Computed values

## Ag2Al2Se3Te (C2)
PET-OMat-S (machine-learned potential) results
bulk modulus: 48 GPa